First-principles data

1. Au1 Ca2 Sr1 (P4mm): PET-MAD-S 1.6 (machine-learned potential) formation enthalpy -0.41 eV atom⁻¹
2. ordered Cs0.5Li0.5I (P4/nmm), (100) slab, 11.0 Å thick film: r²SCAN VBM depth below vacuum 6.05 eV
3. B1 Fe2 Rh6 (Fm-3m), (111) slab, 13.4 Å thick film: r²SCAN γ_surf 2.17 J/m2
4. Mo4 Ta1 W5 (P4/mmm), (110) slab, 6.7 Å thick film: PET-OMAD-S (machine-learned potential) γ_surf 3.29 J/m2
5. B19′ TiPd, (010) slab, 11.3 Å thick film: GGA-PBEsol WF 4.28 eV
6. Ag1 In1 Pt1 Sc1 (F-43m), (110) slab, 9.3 Å thick film: r²SCAN+SOC WF 4.19 eV
7. Pb3S2Te (P-1), Sb substituting for Te, 1 in 4: PET-MAD-S 1.6 (machine-learned potential) energy of substitution 1.10 eV
8. Al4 As2 P1 Sb1 (I-42m), (100) slab, 14.4 Å thick film: SG4 electron affinity χ 4.73 eV
9. Cs1 Si1 Te3 (Cc), I_Te (site 2 of 6), 1 out of 24: PBEsol+D3 (remark: doubtful) theoretical max. energy gap near EF 0.753 eV
10. Cu1 In3 Sr1 (I4mm): MACE-MPA-0 (machine-learned potential) lowest zone-centre optic mode frequency (negative when imaginary) 58.30 cm-1
11. Ca2 S4 Sn1 (Pbam), neutral V_Sn, 28-site supercell: r²SCAN average outward movement of the atoms coordinating the defect site 0.184 Å, largest displacement magnitude among host-lattice atoms 0.298 Å
12. Ru3 Ti5 (P4/mmm), (110) slab, 8.6 Å thick film: DFT-LDA WF 4.11 eV